{"formula": "La2SiO2", "sg": "I4/mmm", "xc": "AM05", "average volume per atom [Å³/atom]": 21}
{"formula": "CdSr2Ba3O6", "sg": "C2", "xc": "PBEsol", "average volume per atom [Å³/atom]": 18}